We ran PET-MAD-S 1.6 (machine-learned potential) on InGa$_3$Al$_2$N$_6$ (Cm) and found that its formation energy from the elements is -0.87 eV atom⁻¹.

When Pb$_2$AlNbO$_6$ (P4/mmm) is calculated with PW91 (remark: doubtful: it includes the strain energy of another functional's geometry), the formation energy from the elements is -2.19 eV atom⁻¹.

We ran PBE on BaZr3O6 (P4/mmm) and found that its formation energy from the elements is -2.73 eV atom⁻¹.

When ordered In$_{0.75}$Ga$_{0.25}$Se (P3m1) is calculated with r2SCAN+D3(BJ) (remark: doubtful: it includes the strain energy of another functional's geometry), the formation energy from the elements is -0.65 eV atom⁻¹.